Calculated properties

Compound; Space group; System; Method; Density of states within about 0.4 eV of the Fermi level [states/eV per atom]; Energy relative to the ferromagnetic start [meV per V atom]
V₃Se₄; C2/m; without spin polarization; DFT (PBEsol); 0.838; 45.79